r²SCAN+rVV10 run on germanium (Ge) in R-3m, no. 166 finished: net magnetization = 0.00 μ_B/atom
r²SCAN run on delta-NbNi3 finished: net magnetization = 0.00 μ_B/atom